First-principles data

rhombohedral Sr₂SbBr (R3̄m), (112̄0) face, 11.9 Å thick film by HSE06 → electron affinity χ 2.71 eV
rhombohedral TiCl₂ (titanium(II) chloride) (R3m), 2D slab, 3 ML by HSE06+D3(BJ) → electron affinity χ 3.20 eV
monoclinic Mg₂CdSe₃ (Cc), (010) face, 6.3 Å thick film by r2SCAN → electron affinity χ 3.44 eV
CuHg2BS4 (I-4), (100) surface, 13.6 Å film by HSE06 → electron affinity χ 5.03 eV
SrMg2As2 (P-3m1), (10-11) surface, 10.1 Å film by LDA → electron affinity χ 2.31 eV
monoclinic Bi₂Sb₄Se₄Te₅ (Cm), 2D slab, thickness 1 layer by r2SCAN (remark: doubtful) → electron affinity χ 4.47 eV
tetragonal MgCdSSe (P4/mmm), (110) face, 8.2 Å thick film by r2SCAN → electron affinity χ 4.69 eV
monoclinic RhAsP (P2₁), (100) face, 16.2 Å thick film by TASK → electron affinity χ 4.95 eV
monoclinic Mg₂CdZnSe₄ (Cm), (010) face, 4.2 Å thick film by r²SCAN+D3(BJ) → electron affinity χ 3.23 eV
Ti2TaNi2Al5 (P4/mbm), (101) surface, 3.6 Å film by HSE06 → electron affinity χ 3.98 eV
rhombohedral ZnSe (zinc(II) selenide) (R3m), (112̄0) face, 6.0 Å thick film by PBEsol → electron affinity χ 3.63 eV; vs lab value: ZnSe (cubic, F-43m): electron affinity = 4.09 eV
monoclinic La₃NPBi (P2₁/m), (010) face, 4.3 Å thick film by r²SCAN+SOC → electron affinity χ 2.53 eV